P$_{2}$Se$_{5}$ (Fdd2, no. 43) by DFT-PBEsol → lattice constant a 10.09 Å, lattice constant b 22.46 Å, lattice constant c 6.884 Å, density 3.889 g/cm³, mean distance to the nearest neighbour 2.171 Å, shortest distance from Se to its first shell of neighbours 2.080 Å
WMoTe4 (P21/m), -1.2% biaxial strain in the (001) plane by rVV10 → lattice constant a 6.315 Å, lattice constant b 3.518 Å, lattice constant c 14.43 Å, density 8.185 g/cm³, mean distance to the nearest neighbour 2.782 Å, shortest distance from Te to its first shell of neighbours 2.739 Å
ordered Sn$_{0.5}$Ge$_{0.25}$Si$_{0.25}$ (Pmm2, no. 25), -2.25% [100] uniaxial strain by DFT-PBE → lattice constant a 4.190 Å, lattice constant b 4.352 Å, lattice constant c 6.237 Å, density 4.936 g/cm³, mean distance to the nearest neighbour 2.573 Å, shortest distance from Si to its first shell of neighbours 2.494 Å
In$_{3}$Ga$_{2}$AlP$_{6}$ (Cm, no. 8), +0.75% (001) biaxial strain by DFT (LDA) → lattice constant a 20.83 Å, lattice constant b 4.000 Å, lattice constant c 6.860 Å, density 4.303 g/cm³, mean distance to the nearest neighbour 2.392 Å, shortest distance from Al to its first shell of neighbours 2.362 Å
ScLaBiFeO$_{6}$ (R3, no. 146) by DFT-PBEsol → lattice constant a 5.657 Å, lattice constant c 13.83 Å, density 7.078 g/cm³, mean distance to the nearest neighbour 2.073 Å, shortest distance from O to its first shell of neighbours 1.943 Å, longest distance from O to its first shell of neighbours 2.382 Å
ordered Ge$_{1.5}$Si$_{1.5}$N$_{4}$ (R3, no. 146), -1.2% [0001] uniaxial strain by DFT-PBEsol → lattice constant a 9.396 Å, lattice constant c 5.687 Å, density 4.745 g/cm³, mean distance to the nearest neighbour 1.762 Å, shortest distance from Ge to its first shell of neighbours 1.811 Å, longest distance from Ge to its first shell of neighbours 1.851 Å
ordered Ta$_{0.25}$Nb$_{0.75}$As$_{0.25}$P$_{0.75}$ (Pmm2, no. 25), -1.5% [100] uniaxial strain by DFT-PBEsol → lattice constant a 3.284 Å, lattice constant b 3.378 Å, lattice constant c 11.42 Å, density 8.225 g/cm³, mean distance to the nearest neighbour 2.521 Å, shortest distance from Ta to its first shell of neighbours 2.524 Å
NaFeNb$_{2}$O$_{6}$ (P4/mmm, no. 123), pressure: 5 GPa by DFT-PBE → lattice constant a 3.938 Å, lattice constant c 7.873 Å, density 4.905 g/cm³, mean distance to the nearest neighbour 2.128 Å, shortest distance from Fe to its first shell of neighbours 2.747 Å, longest distance from Fe to its first shell of neighbours 2.784 Å
ordered In$_{0.5}$Ga$_{0.5}$P$_{0.5}$As$_{0.5}$ (P3m1, no. 156) by DFT-PBEsol → lattice constant a 4.068 Å, lattice constant c 6.705 Å, density 5.019 g/cm³, mean distance to the nearest neighbour 2.431 Å, shortest distance from P to its first shell of neighbours 2.362 Å, longest distance from P to its first shell of neighbours 2.517 Å
Ta$_{2}$MoVC$_{4}$ (C2/m, no. 12) by DFT-r2SCAN → lattice constant a 10.18 Å, lattice constant b 3.102 Å, lattice constant c 5.387 Å, density 11.05 g/cm³, mean distance to the nearest neighbour 2.163 Å, β of the conventional cell 100.2 °
La$_{2}$AgZnSb$_{4}$ (P$\bar{4}$m2, no. 115), -3% (001) biaxial strain by DFT-r2SCAN → lattice constant a 4.305 Å, lattice constant c 11.19 Å, density 7.514 g/cm³, mean distance to the nearest neighbour 2.991 Å, shortest distance from La to its first shell of neighbours 3.282 Å, longest distance from La to its first shell of neighbours 3.732 Å
EuFe$_{6}$Al$_{6}$ (Immm, no. 71) by PBE+U → lattice constant a 5.009 Å, lattice constant b 8.587 Å, lattice constant c 8.705 Å
GeBiTe$_{2}$ (R$\bar{3}$m, no. 166), P2/m ordered phase, 50% dissimilar pairs by DFT-PBEsol → lattice constant a 4.544 Å, lattice constant c 20.52 Å, density 7.847 g/cm³, mean distance to the nearest neighbour 3.005 Å
PdNi$_{3}$Ge$_{4}$ (Pm, no. 6), -2.4% [100] uniaxial strain by DFT-PBE → lattice constant a 5.374 Å, lattice constant b 3.560 Å, lattice constant c 6.016 Å, density 8.266 g/cm³, mean distance to the nearest neighbour 2.390 Å, shortest distance from Ni to its first shell of neighbours 2.326 Å
TaNbVN$_{3}$ (Amm2, no. 38) by DFT-r2SCAN → lattice constant a 2.814 Å, lattice constant b 2.897 Å, lattice constant c 14.92 Å, density 10.02 g/cm³, mean distance to the nearest neighbour 2.159 Å
Co2Pd (P-6m2) by DFT-PBEsol → lattice constant a 2.596 Å, lattice constant c 12.33 Å, density 10.35 g/cm³, mean distance to the nearest neighbour 2.507 Å
W$_{3}$Ag (P2/m, no. 10), pressure: 5 GPa by DFT-PBE → lattice constant a 2.684 Å, lattice constant b 4.531 Å, lattice constant c 5.388 Å, density 16.98 g/cm³, mean distance to the nearest neighbour 2.684 Å, shortest distance from W to its first shell of neighbours 2.684 Å
ordered Ta$_{0.5}$Nb$_{0.5}$As$_{0.5}$P$_{0.5}$ (Cm, no. 8), -1.5% [010] uniaxial strain by DFT-PBEsol → lattice constant a 11.98 Å, lattice constant b 3.313 Å, lattice constant c 10.22 Å, density 9.720 g/cm³, mean distance to the nearest neighbour 2.530 Å, shortest distance from Ta to its first shell of neighbours 2.504 Å
cristobalite-type GeO$_{2}$ (P4$_{1}$2$_{1}$2, no. 92), -1% (001) biaxial strain by DFT-PBE → lattice constant a 5.027 Å, lattice constant c 7.352 Å, density 3.740 g/cm³, mean distance to the nearest neighbour 1.780 Å, shortest distance from Ge to its first shell of neighbours 1.780 Å, longest distance from Ge to its first shell of neighbours 1.784 Å [measured: unstrained GeO2 (rutile, P42/mnm): density 6.2777 g/cm³ (298 K, X-ray density); unstrained GeO2 (α-cristobalite type, P41212): a = 4.99, c = 7.06 Å]
ordered Cd$_{0.5}$Hg$_{0.5}$S (P3m1, no. 156) by DFT-PBEsol → lattice constant a 4.150 Å, lattice constant c 6.750 Å, density 6.220 g/cm³, mean distance to the nearest neighbour 2.534 Å, shortest distance from S to its first shell of neighbours 2.528 Å, longest distance from S to its first shell of neighbours 2.552 Å
antifluorite Mg2Ge (Fm-3m), at 1.5 GPa by DFT-r2SCAN → lattice constant a 6.299 Å, density 3.222 g/cm³, mean distance to the nearest neighbour 2.728 Å, shortest distance from Mg to its first shell of neighbours 2.728 Å, longest distance from Mg to its first shell of neighbours 2.728 Å, change in volume -2.545 % [measured: Mg2Ge (antifluorite, Fm-3m) at ambient pressure: a = 6.38 Å (298 K), density 3.08 g/cm³]
Li$_{2}$TiWO$_{6}$ (R3, no. 146), -0.75% [0001] uniaxial strain by DFT-PBE → lattice constant a 5.120 Å, lattice constant c 13.61 Å, density 5.508 g/cm³, mean distance to the nearest neighbour 1.891 Å, shortest distance from Li to its first shell of neighbours 2.052 Å, longest distance from Li to its first shell of neighbours 2.274 Å
Ga$_{3}$AsSb$_{2}$ (P3m1, no. 156), +3.6% [1$\bar{1}$00] uniaxial strain by DFT-PBEsol → lattice constant a 4.327 Å, lattice constant c 10.27 Å, density 5.388 g/cm³, mean distance to the nearest neighbour 2.556 Å, shortest distance from Sb to its first shell of neighbours 2.624 Å, longest distance from Sb to its first shell of neighbours 2.654 Å
WNbSe$_{3}$Te (P3m1, no. 156), +1% (0001) biaxial strain by rev-vdW-DF2 → lattice constant a 3.470 Å, lattice constant c 13.04 Å, density 7.826 g/cm³, mean distance to the nearest neighbour 2.617 Å, shortest distance from W to its first shell of neighbours 2.565 Å, longest distance from W to its first shell of neighbours 2.739 Å
ordered In$_{0.5}$Ga$_{0.5}$AlO$_{3}$ (R3, no. 146) by DFT-PBE → lattice constant a 5.053 Å, lattice constant c 13.72 Å, density 5.491 g/cm³, mean distance to the nearest neighbour 1.930 Å, shortest distance from Al to its first shell of neighbours 1.883 Å, longest distance from Al to its first shell of neighbours 2.011 Å
La2FeAlO6 (R-3), +1.5% biaxial strain in the (0001) plane by DFT-PBE (remark: not the ground state) → lattice constant a 5.620 Å, lattice constant c 13.24 Å, density 6.280 g/cm³, mean distance to the nearest neighbour 2.053 Å, shortest distance from Al to its first shell of neighbours 1.941 Å, longest distance from Al to its first shell of neighbours 1.941 Å
Co2Ni2Cu (R3m), +1.5% biaxial strain in the (0001) plane by DFT (LDA) → lattice constant a 2.461 Å, lattice constant c 29.71 Å, density 9.553 g/cm³, mean distance to the nearest neighbour 2.417 Å, shortest distance from Cu to its first shell of neighbours 2.461 Å, longest distance from Cu to its first shell of neighbours 2.478 Å
ordered Sn$_{0.2}$Si$_{0.8}$C (Cm, no. 8) by DFT-PBEsol → lattice constant a 10.52 Å, lattice constant b 3.167 Å, lattice constant c 7.782 Å, density 4.282 g/cm³, mean distance to the nearest neighbour 1.905 Å, β of the conventional cell 119.5 °
ordered LaAl$_{1.5}$In$_{0.5}$ (Pmm2, no. 25), -2% (001) biaxial strain by DFT-PBEsol → lattice constant a 3.747 Å, lattice constant b 4.598 Å, lattice constant c 8.240 Å, density 5.539 g/cm³, mean distance to the nearest neighbour 2.866 Å, shortest distance from In to its first shell of neighbours 2.712 Å
InAlN2 (P3m1), +1.5% uniaxial strain along [0001] by DFT-PBEsol → lattice constant a 3.299 Å, lattice constant c 11.00 Å, density 5.439 g/cm³, mean distance to the nearest neighbour 1.979 Å, shortest distance from N to its first shell of neighbours 1.882 Å, longest distance from N to its first shell of neighbours 2.197 Å
InGa$_{2}$As$_{3}$ (Imm2, no. 44) by DFT-PBE → lattice constant a 4.158 Å, lattice constant b 12.49 Å, lattice constant c 5.906 Å, density 5.188 g/cm³, mean distance to the nearest neighbour 2.515 Å
CoNi$_{3}$Si$_{8}$ (C2/m, no. 12), +2% [010] uniaxial strain by DFT (LDA) → lattice constant a 12.47 Å, lattice constant b 3.848 Å, lattice constant c 6.468 Å, density 5.010 g/cm³, mean distance to the nearest neighbour 2.291 Å, shortest distance from Si to its first shell of neighbours 2.276 Å